Calculated properties

compound; symmetry; system; method; remark; highest phonon wavenumber at q = 0 (without LO–TO splitting) [cm⁻¹]
Cs4Mg2Pb2As3P; Fmm2; constrained to the Cs4Mg2Cd2As3P lattice; PET-MAD-S 1.6 (machine-learned potential); without LO-TO splitting; 249